DFT results

When xifengite (Fe$_5$Si$_3$) is calculated with DFT-LDA, the D(E) averaged from about 0.4 eV below to about 0.4 eV above E$_F$ is 0.998 states/eV per atom, the electron spin polarization in an energy window around E$_F$ is -30.51 % and the maximum site-projected spin moment is 1.611 μ_B. Measurements on Fe5Si3 (P63/mcm) find an ordered moment of 1.05 μB (Mn5Si3 type, for Fe, one of two inequivalent Fe sites).
We ran PBE+D3(BJ) on Mo$_2$NbReS$_8$ [P$\bar{6}$m2] (-1.6% (0001) biaxial strain) and found that its D(E) averaged from about 0.4 eV below to about 0.4 eV above E$_F$ is 0.399 states/eV per atom, its electron spin polarization in an energy window around E$_F$ is 10.17 %, its energy relative to the unstrained structure is 6.731 meV/atom and its mean biaxial stress (tension positive) is -3.507 GPa.
When Nb$_4$S$_3$Te$_5$ [Pm] is calculated with vdW-DF-cx, the D(E) averaged from about 0.4 eV below to about 0.4 eV above E$_F$ is 0.595 states/eV per atom.
We ran DFT (r2SCAN) on FeS$_8$Ti$_4$ [C2/m] (external pressure of 5 GPa) and found that its D(E) averaged from about 0.4 eV below to about 0.4 eV above E$_F$ is 0.421 states/eV per atom.
When CsO$_6$W$_2$ [Fd$\bar{3}$m] (+3% biaxial strain in (001), no Poisson relaxation) is calculated with DFT (PBEsol) (remark: doubtful: the average over energy may be far from the value at the Fermi level itself, and can even change the other way), the D(E) averaged from about 0.4 eV below to about 0.4 eV above E$_F$ is 0.506 states/eV per atom.
We ran DFT (PBEsol) on Hf$_5$N$_6$Sn [C2/m] and found that its D(E) averaged from about 0.4 eV below to about 0.4 eV above E$_F$ is 0.284 states/eV per atom.
When SnSi5C4Ge2 [P3m1] is calculated with DFT (PBE), the D(E) averaged from about 0.4 eV below to about 0.4 eV above E$_F$ is 0.158 states/eV per atom.
We ran DFT (PBEsol) on Co$_4$Mn$_3$P$_4$W [Pm] and found that its D(E) averaged from about 0.4 eV below to about 0.4 eV above E$_F$ is 0.614 states/eV per atom, its electron spin polarization in an energy window around E$_F$ is -8.03 % and its maximum site-projected spin moment is 2.770 μ_B.
When Nb$_2$O$_9$Pb$_3$Zr [P4/mmm] (-2% (001) biaxial strain) is calculated with DFT (PBEsol), the D(E) averaged from about 0.4 eV below to about 0.4 eV above E$_F$ is 0.285 states/eV per atom, the energy relative to the unstrained structure is 14.46 meV/atom and the mean biaxial stress (tension positive) is -8.583 GPa.
We ran DFT (PBE) on MoN$_3$Nb$_2$ [P$\bar{6}$m2] and found that its D(E) averaged from about 0.4 eV below to about 0.4 eV above E$_F$ is 0.374 states/eV per atom.
We ran DFT (r2SCAN) on TiMoN [Fdd2] and found that its D(E) averaged from about 0.4 eV below to about 0.4 eV above E$_F$ is 0.667 states/eV per atom and its total energy with respect to the Imma-ordered phase is 2.423 meV/atom.
We ran DFT (PBE) on scheelite-type KO$_4$Ru (remark: doubtful) and found that its D(E) averaged from about 0.4 eV below to about 0.4 eV above E$_F$ is 0.526 states/eV per atom and its electron spin polarization in an energy window around E$_F$ is 61.52 %.
We ran DFT (PBEsol) on zinc-blende CrSb [F$\bar{4}$3m] and found that its D(E) averaged from about 0.4 eV below to about 0.4 eV above E$_F$ is 0.473 states/eV per atom, its electron spin polarization in an energy window around E$_F$ is 96.22 %, its maximum site-projected spin moment is 3.132 μ_B and its total energy with respect to the P63/mmc structure is 623.5 meV/atom. When CrSb (hexagonal, P63/mmc) is measured, the ordered moment is 2.7 μB (for Cr, neutron diffraction).
When C$_5$Si$_7$ [P3m1] is calculated with TPSS, the D(E) averaged from about 0.4 eV below to about 0.4 eV above E$_F$ is 0.176 states/eV per atom.
We ran DFT (PBEsol) on C$_2$NbTa [P3m1] (remark: doubtful) and found that its D(E) averaged from about 0.4 eV below to about 0.4 eV above E$_F$ is 0.445 states/eV per atom.
We ran WC on MoNb$_2$Ru$_9$ [P4/mmm] (external pressure of 4 GPa) and found that its D(E) averaged from about 0.4 eV below to about 0.4 eV above E$_F$ is 1.021 states/eV per atom.